Computed values

compound  symmetry  system  method  remark  result
Ni2HgSi  P4/mmm  (110) surface, 8.1 Å film  PBE  -  electronic density of states near the Fermi level (within about 0.2 eV) 0.430 states/eV per atom
GaAl3  P21/m  (100) surface, 13.3 Å film  PBEsol+D3(BJ)  -  electronic density of states near the Fermi level (within about 0.2 eV) 0.418 states/eV per atom
monoclinic GeNi₃PdSi(010)  P2₁/m  5.6-Å-thick slab  LDA  -  electronic density of states near the Fermi level (within about 0.2 eV) 0.596 states/eV per atom
HfTa2Nb2C5  Cm  -  PBEsol  -  electronic density of states near the Fermi level (within about 0.2 eV) 0.309 states/eV per atom
orthorhombic hafnium niobium carbide (HfNbC₂)  Pmmn  -  r2SCAN  -  electronic density of states near the Fermi level (within about 0.2 eV) 0.293 states/eV per atom
GeSiTi  -  (001)-oriented film, approximately 9 Å thick, indexed in the unit cell of the ordered structure  BLYP  -  electronic density of states near the Fermi level (within about 0.2 eV) 0.803 states/eV per atom
orthorhombic titanium silicide (TiSi)  Cmmm  -  PW91  -  electronic density of states near the Fermi level (within about 0.2 eV) 0.569 states/eV per atom
tetragonal intermetallic CoPtNi(110)  I4mm  3.7-Å-thick slab  r2SCAN  -  electronic density of states near the Fermi level (within about 0.2 eV) 1.014 states/eV per atom; degree of spin polarisation around EF -67.70 %; maximum local spin moment 2.163 μB
cubic In(111)  Im-3m  15.1-Å-thick slab  PBEsol  doubtful  electronic density of states near the Fermi level (within about 0.2 eV) 0.315 states/eV per atom
orthorhombic vanadium tungsten silicide (VWSi₄)  Cmmm  (010) surface, 3.9-Å-thick slab  optB88-vdW  -  electronic density of states near the Fermi level (within about 0.2 eV) 1.152 states/eV per atom
monoclinic ordered Si₂.₅Ge₁.₅C  Cm  -  PBEsol  -  electronic density of states near the Fermi level (within about 0.2 eV) 0.118 states/eV per atom
monoclinic niobium molybdenum sulfide (NbMoS₄)  Cm  two-dimensional (2D) nanosheet, 1L nanosheet  LDA  -  electronic density of states near the Fermi level (within about 0.2 eV) 0.495 states/eV per atom
orthorhombic intermetallic TaMo  Cmmm  -  WC  -  electronic density of states near the Fermi level (within about 0.2 eV) 0.662 states/eV per atom; mean Fermi velocity ⟨vF⟩ 6.978 10⁵ m/s
Pd  -  (001)-oriented film, about 10 Å thick, with iridium in place of the outermost palladium  PBE  -  electronic density of states near the Fermi level (within about 0.2 eV) 1.645 states/eV per atom
hexagonal intermetallic MnBi(10-10)  P6₃/mmc  14.6-Å-thick slab  PBEsol  -  electronic density of states near the Fermi level (within about 0.2 eV) 0.492 states/eV per atom; degree of spin polarisation around EF -2.72 %; maximum local spin moment 3.524 μB
NbW3  Cmmm  (010) surface, 4.5 Å film  r2SCAN  -  electronic density of states near the Fermi level (within about 0.2 eV) 0.879 states/eV per atom
orthorhombic ordered TaAs₀.₅P₀.₅(010)  Imm2  5.0-Å-thick slab  optB88-vdW  -  electronic density of states near the Fermi level (within about 0.2 eV) 0.878 states/eV per atom
rock salt CNb(001)  -  6.7-Å-thick slab  r2SCAN  -  electronic density of states near the Fermi level (within about 0.2 eV) 0.370 states/eV per atom
bcc Ra(110)  -  17.9-Å-thick slab  r²SCAN+SOC  -  electronic density of states near the Fermi level (within about 0.2 eV) 1.083 states/eV per atom
intermetallic Zr₃Al  -  (111)-oriented film, about 8 Å thick, with thallium in place of the outermost aluminum  PBE+rVV10L  -  electronic density of states near the Fermi level (within about 0.2 eV) 1.698 states/eV per atom
trigonal intermetallic Ti₂NbAl₃(10-10)  P-3m1  15.6-Å-thick slab  LDA  -  electronic density of states near the Fermi level (within about 0.2 eV) 0.793 states/eV per atom
zinc blende CTa(110)  -  10.2-Å-thick slab  r2SCAN  -  electronic density of states near the Fermi level (within about 0.2 eV) 0.349 states/eV per atom
orthorhombic intermetallic Ca₂Ag₇(001)  Cmcm  21.4-Å-thick slab  PBE  -  electronic density of states near the Fermi level (within about 0.2 eV) 0.416 states/eV per atom
cubic cadmium oxide (CdO)  Fm-3m  (001) surface, 7.1-Å-thick slab  PBE+D3(BJ)  -  electronic density of states near the Fermi level (within about 0.2 eV) 0.061 states/eV per atom